DFT results

r2SCAN molecular dynamics predicts that the recoil ejection of Si(OH) from the surface of Si(111), with one OH on each top Si atom (kick along the outward normal to the group Si(OH) as a whole, which has 3 Si-Si bonds to the surface and whose Si lies 2.15 Å below the highest atom, 1.15 nm² cell at 0 K, one trajectory after a recoil of 7.871 eV) has a peak restoring force F$_{max}$ on Si(OH) of 4.69 eV/Å, a Si(OH) height relative to its initial position at maximum force of 1.09 Å, a polar angle of the Si(OH) flight direction upon escape from the surface of 6 °, an E$_∥$ of Si(OH) as it clears the surface of 0.01 eV, a rotation-vibration kinetic energy of the Si(OH) fragment as it breaks free of the surface of 0.11 eV and an instantaneous kinetic energy of the substrate atoms as the Si(OH) breaks clear of 0.51 eV.